Relaxed structures from a DFT study of a free-standing (001) film of 6 cation layers cut from polar orthorhombic (Pca21) HfO2; polar axis c, 1×2 cell, with 2 × (OH⁻ added on the positive face and H⁺ added on the negative face), doped with 2 Sm for Hf and 1 O vacancy per 52 Å² cell

They can include metastable forms, forms that only their symmetry keeps from distorting, and reference structures, such as a clean host or a free molecule. Many lattices were held, and may come from another functional. Learned potentials proposed many of the starting structures, and made any amorphous part.

A film (4 H, 22 Hf, 49 O and 2 Sm atoms), relaxed in r2SCAN+rVV10:
77
Lattice="5.0147 0 0 0 10.4495 0 0 0 30.5" pbc="T T F"
H 1.49 1.924 6.985
O 2.111 1.29 7.375
O 2.662 4.146 7.427
H 3.424 4.765 7.378
O 4.622 5.979 8.05
O 0.558 8.602 8.126
O 0.255 3.212 8.269
O 4.332 0.603 8.668
Hf 3.488 2.45 8.672
Hf 1.154 4.902 8.721
Hf 1.145 10.406 8.758
Hf 4.007 7.683 8.866
O 2.33 6.503 9.705
O 2.734 9.152 9.724
O 2.138 1.337 9.974
O 2.653 3.868 9.962
O 0.383 4.632 10.648
O 4.665 7.198 10.65
O 0.441 9.799 10.701
O 4.474 2.107 10.779
Hf 3.673 0.257 11.081
Hf 1.474 8.051 11.12
Hf 3.592 5.359 11.179
Hf 1.283 2.794 11.264
O 2.305 6.593 12.35
O 2.796 9.197 12.328
O 2.28 1.345 12.441
O 2.702 3.99 12.462
O 4.62 0.642 13.079
O 0.407 3.274 13.148
O 4.606 5.867 13.053
O 0.476 8.462 13.068
Hf 3.722 7.67 13.649
Hf 1.366 10.266 13.648
Hf 3.669 2.412 13.683
Hf 1.324 5.066 13.714
O 2.305 1.242 14.943
O 2.318 6.484 14.892
O 2.762 9.089 14.891
O 2.735 3.853 14.957
O 4.645 7.171 15.534
O 4.653 1.949 15.555
O 0.406 4.574 15.588
O 0.435 9.793 15.558
Hf 3.722 0.191 16.157
Hf 1.364 2.801 16.209
Hf 3.651 5.386 16.197
Hf 1.364 8.004 16.153
O 2.357 1.374 17.438
O 2.287 6.599 17.39
O 2.772 9.208 17.398
O 2.699 3.982 17.485
O 4.631 5.915 18.027
O 4.662 0.642 18.111
O 0.353 3.248 18.096
O 0.41 8.546 18.094
Hf 3.669 7.666 18.635
Hf 1.459 10.337 18.584
Hf 1.294 5.008 18.724
Hf 3.676 2.398 18.851
O 2.295 6.457 19.828
O 2.581 9.028 19.95
O 2.175 1.194 19.963
O 2.758 3.921 20.012
O 4.601 7.251 20.507
O 0.351 4.711 20.647
O 4.518 1.872 20.686
Hf 3.557 5.502 21.15
Hf 1.364 7.869 21.169
Sm 3.617 0.025 21.49
Sm 1.41 2.771 21.471
O 0.678 9.585 21.88
O 2.529 6.88 22.37
O 3.081 4.17 22.675
O 2.283 1.154 22.963
H 1.605 0.461 23.06
H 2.882 4.594 23.515
